Simulation summary

r2SCAN molecular dynamics gives the recoil ejection of SiCl from the surface of (2×1)-reconstructed Si0.5Ge0.5(100) surface with every dimer atom capped by a single Cl (kick along the outward normal to the group SiCl as a whole, which has 1 Si-Si and 2 Si-Ge bonds to the surface and whose Si lies 2.05 Å below the highest atom, 1.22 nm² cell at 0 K) (remark: not checked against measurements) an estimated residual outward kinetic energy of SiCl after escape, for a recoil energy of 7.958 eV of 0.22 eV and an estimated residual outward kinetic energy of SiCl after escape, for a recoil energy of 8.396 eV of 0.83 eV.

r2SCAN molecular dynamics predicts that the recoil ejection of SiCl from the surface of (100) silicon substrate, originally bare with buckled dimers in a p(2×2) pattern, that has taken up 5.1 × 10¹⁴ Cl atoms cm⁻² (center-of-mass impulse on SiCl along the outward normal, with its Si atom 1.94 Å below the highest atom and 3 Si-Si bonds to the substrate, cell area 1.18 nm², T = 0 K) (remark: not checked against measurements) has an estimated residual outward kinetic energy of SiCl after escape, for a recoil energy of 9.406 eV of 0.42 eV.